Computed values

a free-standing (100) film of 6 cation layers cut from antipolar orthorhombic (Pbca) ZrO2, indexed on a 10.1 × 5.3 × 5.1 Å cell, with 1 HCl taken up on each face per 27 Å² cell by r²SCAN+rVV10 (remark: not checked against measurements) -> surface stress along the cell's 5.08 Å edge (positive if tensile) -1.83 N/m, surface stress perpendicular to the cell's 5.08 Å edge (positive if tensile) -0.71 N/m, magnitude of the shear surface stress along the cell's 5.08 Å edge 1.60 N/m